## the aqueous equilibrium [Co(H2O)6]²⁺ + C3H4N2 ⇌ [Co(C3H4N2)(H2O)5]²⁺ + H2O, ligand, in any protonation state: pyrazole
ωB97M-V/SMD//B3LYP-D4 with no outer waters results
remark: this method missed its lab check; the method's mean absolute error on like measurements is 8.1 log units
log10 of the binding constant at 25 °C: 2.5
standard Gibbs energy of reaction at 25 °C: -14.4 kJ/mol

## reaction of [Co(HO2)(H2O)5]²⁺ with HO2⁻ in water to give [Co(H2O2)(O2)(H2O)4]⁺ and H2O, ligand, in any protonation state: peroxide
PBE0-D3(BJ)/SMD//B3LYP-D4 with no outer waters results
remark: the same calculation in ωB97M-V/SMD missed its lab check; the method's mean absolute error on like measurements is 8.8 log units; a ligand is largely a radical, so the oxidation state is only formal
log10 of the binding constant at 25 °C: 20.5

## complex-formation equilibrium Cu(H2O)4⁺ + C3H2O4²⁻ = Cu(C3H2O4)(H2O)2⁻ + 2 H2O in aqueous medium, ligand, in any protonation state: malonate
ωB97M-V/SMD//B3LYP-D4 with 12 explicit outer waters results
remark: this method missed its lab check; the method's mean absolute error on like measurements is 1.8 log units
log10 of the binding constant at 25 °C: 3.4
standard Gibbs energy of reaction at 25 °C: -19.5 kJ/mol

## substitution of NH2OH for H2O in aqueous [Zn(NH2OH)(H2O)5]²⁺ to form [Zn(NH2OH)2(H2O)4]²⁺, ligand, in any protonation state: hydroxylamine
ωB97M-V/SMD//B3LYP-D4 with 12 explicit outer waters results
remark: this method missed its lab check; the method's mean absolute error on like measurements is 1.8 log units
log10 of the binding constant at 25 °C: 3.8
standard Gibbs energy of reaction at 25 °C: -21.8 kJ/mol

## the aqueous equilibrium [Co(H2O2)(O2)(H2O)4]⁺ + HO2⁻ ⇌ [Co(HO2)(H2O2)(O2)(H2O)3] + H2O, ligand, in any protonation state: peroxide
PBE0-D3(BJ)/SMD//B3LYP-D4 with 12 explicit outer waters results
remark: the same calculation in ωB97M-V/SMD missed its lab check; the method's mean absolute error on like measurements is 2.2 log units; a ligand is largely a radical, so the oxidation state is only formal
log10 of the binding constant at 25 °C: 1.3

## anation of [GaF4(H2O)2]⁻ by F⁻ to [GaF5(H2O)]²⁻ in aqueous media (leaving group H2O)
ωB97M-V/SMD//B3LYP-D4 with 12 explicit outer waters results
remark: this method missed its lab check; the method's mean absolute error on like measurements is 1.8 log units
log10 of the binding constant at 25 °C: -2.1
standard Gibbs energy of reaction at 25 °C: 11.9 kJ/mol

## aqueous equilibrium [CeF4(H2O)2]⁻ + F⁻ ⇌ [CeF5]²⁻ + 2 H2O
r²SCAN-D4/SMD//B3LYP-D4 with no outer waters results
remark: the same calculation in ωB97M-V/SMD missed its lab check; the method's mean absolute error on like measurements is 8.8 log units; Ce's f orbital was held fixed, which can move it by several kJ/mol
log10 of the binding constant at 25 °C: 10.1

## displacement of 2 H2O from [Sn(H2O)5]²⁺ by Cl⁻ to yield [SnCl(H2O)3]⁺ in water
r²SCAN-D4/SMD//B3LYP-D4 with 12 explicit outer waters results
remark: the same calculation in ωB97M-V/SMD missed its lab check; the method's mean absolute error on like measurements is 1.9 log units
log10 of the binding constant at 25 °C: -1.9

## the aqueous equilibrium [Pb(NH3)3(H2O)2]²⁺ + NH3 ⇌ [Pb(NH3)4(H2O)]²⁺ + H2O
ωB97M-V/SMD//B3LYP-D4 with 12 explicit outer waters plus a DLPNO-CCSD(T) correction found without them results
remark: the same calculation in ωB97M-V/SMD missed its lab check; the method's mean absolute error on like measurements is 2.3 log units
log10 of the binding constant at 25 °C: 1.1

## the aqueous equilibrium [Ni(H2O)6]²⁺ + C10H8N2 ⇌ [Ni(C10H8N2)(H2O)4]²⁺ + 2 H2O, ligand, in any protonation state: 2,2′-bipyridine
r²SCAN-D4/SMD//B3LYP-D4 with 12 explicit outer waters results
remark: the same calculation in ωB97M-V/SMD missed its lab check; the method's mean absolute error on like measurements is 1.9 log units
log10 of the binding constant at 25 °C: 11.2

## the aqueous equilibrium [TiCl3(H2O)3]⁺ + Cl⁻ ⇌ [TiCl4(H2O)2] + H2O
r²SCAN-D4/SMD//B3LYP-D4 with no outer waters results
remark: the same calculation in ωB97M-V/SMD missed its lab check; the method's mean absolute error on like measurements is 8.8 log units
log10 of the binding constant at 25 °C: 11.6

## formation of [Ce(HO2)(H2O)6]²⁺ and 2 H2O from [Ce(H2O)8]³⁺ and HO2⁻ in aqueous solution, ligand, in any protonation state: peroxide
r²SCAN-D4/SMD//B3LYP-D4 with no outer waters results
remark: the same calculation in ωB97M-V/SMD missed its lab check; the method's mean absolute error on like measurements is 8.8 log units; Ce's f orbital was held fixed, which can move it by several kJ/mol
log10 of the binding constant at 25 °C: 16.1

## [Au(NH3)(H2O)]⁺(aq) + NH3(aq) ⇌ [Au(NH3)2]⁺(aq) + H2O
PBE0-D3(BJ)/SMD//B3LYP-D4 with no outer waters results
remark: the same calculation in ωB97M-V/SMD missed its lab check; the method's mean absolute error on like measurements is 8.8 log units
log10 of the binding constant at 25 °C: 13.7

## substitution of C2H3N3 for H2O in aqueous [Cu(H2O)6]²⁺ to form [Cu(C2H3N3)(H2O)5]²⁺, ligand, in any protonation state: 1,2,4-triazole
r²SCAN-D4/SMD//B3LYP-D4 with no outer waters results
remark: the same calculation in ωB97M-V/SMD missed its lab check; the method's mean absolute error on like measurements is 8.8 log units
log10 of the binding constant at 25 °C: 4.2

## reaction of [ZrF3(H2O)5]⁺ with F⁻ in water to give dissolved [ZrF4(H2O)4] and H2O
ωB97M-V/C-PCM//B3LYP-D4 with no outer waters results
remark: the same calculation in ωB97M-V/SMD missed its lab check
log10 of the binding constant at 25 °C: 26.5

## formation of [Bi(C2H5NO2)(OH)(H2O)3]²⁺ and 4 H2O from [Bi(H2O)8]³⁺ and C2H4NO2⁻ in aqueous solution, ligand, in any protonation state: glycinate
PBE0-D3(BJ)/SMD//B3LYP-D4 with no outer waters results
remark: the same calculation in ωB97M-V/SMD missed its lab check; the method's mean absolute error on like measurements is 8.8 log units
log10 of the binding constant at 25 °C: 19.8